{"compound": "amorphous GeO2", "system": "one H2 molecule, at one cell's bottleneck, in a ring of 8 Ge and 8 O atoms, centred 2.21 Å from the nearest atom of the undisturbed glass, closest contact H to O 2.07 Å", "method": "r²SCAN on r²SCAN+rVV10 geometries", "remark": "not checked against measurements; a learned potential made the glass", "barrier to permeation (highest point of the easiest path through the glass, relative to the free gas) [eV]": 0.31, "barrier to diffusion (highest point of the easiest path through the glass, relative to the lowest site) [eV]": 0.36}